Within DFT (PBEsol), an individual Si atom on the (100) surface of Mo (remark: probably depends on the cell's size) is found to have an energy change on exchange with a surface atom of 0.932 eV.

a single Zn adatom on Al(110) was studied in r2SCAN+rVV10, where its energy change on exchange with a surface atom equals -0.049 eV.